[rev-vdW-DF2] Al(CH3CH(CH2)CH3)Cl/CoAl(110) (Al/Co termination): d_min(Al–Co), adsorbate Al to surface Co = 2.25 angstrom, shortest bond from adsorbate Al to surface Al = 3.03 angstrom, d_min(Cl–Co), adsorbate Cl to surface Co = 2.45 angstrom, d(Al–C) in the adsorbate = 1.98 angstrom, r_max(C–C), adsorbate-internal bonds = 1.54 angstrom, d(Al–Cl) in the adsorbate = 2.27 angstrom